Simulation summary

- Y₅Rh₄In intermetallic (No. 123): DFT (r2SCAN) L* value 72, CIELAB red-green coordinate a* 5, b* (CIELAB color) 4, CIE 1976 a,b chroma 6
- La₂IrPdP₂ (lanthanum iridium palladium phosphide) (No. 187): DFT (r2SCAN) L* value 65, CIELAB red-green coordinate a* 13, b* (CIELAB color) -4, CIE 1976 a,b chroma 14
- ordered LaIn₂.₅Ga₀.₅ (No. 38): DFT (r2SCAN) L* value 85, CIELAB red-green coordinate a* -1, b* (CIELAB color) 9, CIE 1976 a,b chroma 9
- Ba₂Ag₄GeSb₃ (No. 115): r2SCAN+rVV10 L* value 67, CIELAB red-green coordinate a* 1, b* (CIELAB color) -5, CIE 1976 a,b chroma 5
- LaAl₁₂ intermetallic (No. 139): DFT (r2SCAN) L* value 93, CIELAB red-green coordinate a* 0.00, b* (CIELAB color) 1, CIE 1976 a,b chroma 1
- La₂Ir₄InSb₃ (lanthanum iridium indium antimonide) (No. 115): DFT (r2SCAN) L* value 73, CIELAB red-green coordinate a* -3, b* (CIELAB color) 1, CIE 1976 a,b chroma 3
- Cu₂PdGe (copper palladium germanide) (No. 69): DFT (r2SCAN) L* value 81, CIELAB red-green coordinate a* 2, b* (CIELAB color) 11, CIE 1976 a,b chroma 11
- ScAlSi₂ (scandium aluminum silicide) (No. 119): DFT (r2SCAN) L* value 83, CIELAB red-green coordinate a* 2, b* (CIELAB color) -3, CIE 1976 a,b chroma 4
- LaIr₂GeP (No. 129): DFT (r2SCAN) L* value 71, CIELAB red-green coordinate a* 3, b* (CIELAB color) 3, CIE 1976 a,b chroma 4
- SrPt₂SnSb (strontium platinum tin antimonide) (No. 129): DFT (r2SCAN) L* value 79, CIELAB red-green coordinate a* -8, b* (CIELAB color) 15, CIE 1976 a,b chroma 17
- Hf₂CuSi₄ (hafnium copper silicide) (No. 63): DFT (r2SCAN) L* value 78, CIELAB red-green coordinate a* 0.00, b* (CIELAB color) 1, CIE 1976 a,b chroma 1
- Na₂PdP (sodium palladium phosphide) (No. 63): DFT (r2SCAN) L* value 59, CIELAB red-green coordinate a* 10, b* (CIELAB color) 4, CIE 1976 a,b chroma 10
- Zr2NbMoC4 (R3m): DFT (r2SCAN) L* value 72, CIELAB red-green coordinate a* 2, b* (CIELAB color) 6, CIE 1976 a,b chroma 6
- NbWPt₁₄ intermetallic (No. 123): DFT (r2SCAN) L* value 86, CIELAB red-green coordinate a* 1, b* (CIELAB color) 2, CIE 1976 a,b chroma 2
- La₈SiAs₃Te₄ (No. 166): r2SCAN+rVV10 L* value 60, CIELAB red-green coordinate a* -6, b* (CIELAB color) -5, CIE 1976 a,b chroma 8
- Ni₅Si₃ (nickel silicide) (No. 108): DFT (r2SCAN) L* value 77, CIELAB red-green coordinate a* 0.00, b* (CIELAB color) 8, CIE 1976 a,b chroma 8